Task: estimate the r2SCAN+rVV10 result for hexafluoroacetylacetone (enol) adsorbed on bare W(110) (coverage 0.88 per nm², intact) (remark: this method missed its lab check).
Answer: adsorption energy (negative if bound) -3.76 eV